Computed values

Within r2SCAN+rVV10 shifted to the HSE06 gap, Hf(SeO3)2 (hafnium selenite) (space group R3) is found to have an ordinary refractive index at 589 nm of 1.94 and a refractive index at 589 nm for light polarized along c of 1.79.
Within DFT-r2SCAN, La3Pt2Ga3 (space group Cmcm) is found to have a Drude plasma energy ħΩ_p of 3.00 eV, a v_F,rms of 3.63 ×10⁵ m/s, a figure of merit ρ_0λ of 21.6 ×10⁻¹⁶ Ω m², a smallest intraband plasma frequency of 2.26 eV, a maximum plasma energy ħω_p of 4.07 eV and a ρλ product along the best axis of 12.3 ×10⁻¹⁶ Ω m².